tetragonal Pt4Cu2InGa (space group I4/mmm); SCAN (remark: doubtful: it includes the strain energy of another functional's geometry); mixing energy relative to Pt2CuGa and Pt2CuIn in the P4/mmm structure: 25.67 meV/atom